DFT results

[Mo(C2H5O7P2)(OH)(H2O)3]⁻(aq), octahedral, quartet, ligand bound by 2 phosphoryl O, protonated at alcohol O and phosphoryl O; ligand, in any protonation state: 1-hydroxyethane-1,1-diphosphonate by B3LYP-D4/C-PCM with no outer waters -> highest harmonic wavenumber 3802 cm-1
[Fe(C9H6NO)(H2O)4]²⁺ dissolved in water, octahedral, sextet, ligand bound by 1 phenolic O and 1 ring N; ligand, in any protonation state: 8-hydroxyquinolinate by B3LYP-D4/C-PCM with no outer waters (remark: a ligand is largely a radical, so the oxidation state is only formal) -> highest harmonic wavenumber 3825 cm-1
neutral complex [Ru(C2H3O2)(OH)3(H2O)2] in water, octahedral, triplet, ligand bound by 1 carboxyl O; ligand, in any protonation state: acetate by B3LYP-D4/C-PCM with no outer waters -> highest harmonic wavenumber 3792 cm-1
[In(CN)(H2O)5]²⁺ dissolved in water, octahedral, singlet, ligand bound by 1 C; ligand, in any protonation state: cyanide by B3LYP-D4/C-PCM with no outer waters -> highest harmonic wavenumber 3799 cm-1
aqueous [La(C2H5O7P2)(H2O)5], distorted dodecahedral, singlet, ligand bound by 3 phosphoryl O, protonated at alcohol O and phosphoryl O; ligand, in any protonation state: 1-hydroxyethane-1,1-diphosphonate by B3LYP-D4/C-PCM with no outer waters -> highest harmonic wavenumber 3840 cm-1
[Ca(NH2OH)(OH)(H2O)6]+ (solvent: water), dodecahedral, singlet, ligand bound by 1 amine N, protonated at O on N; ligand, in any protonation state: hydroxylamine by B3LYP-D4/C-PCM with no outer waters -> highest harmonic wavenumber 3852 cm-1
neutral complex [Hg(NO3)(OH)(H2O)2] in water, distorted seesaw, singlet, ligand bound by 1 O; ligand, in any protonation state: nitrate by B3LYP-D4/C-PCM with no outer waters -> highest harmonic wavenumber 3840 cm-1